{"formula": "calcium indium oxide (Ca3In2O6)", "sg": "I4/mmm", "xc": "PBEsol", "refractive index at 193 nm": 2.204, "extinction coefficient at 193 nm": 1.340, "long-wavelength refractive index (mean over directions)": 2.081}
{"formula": "YAlCO", "sg": "P63mc", "xc": "PBEsol", "refractive index at 193 nm": 2.490, "extinction coefficient at 193 nm": 1.188, "long-wavelength refractive index (mean over directions)": 2.756, "birefringence (extraordinary less ordinary index)": -0.401}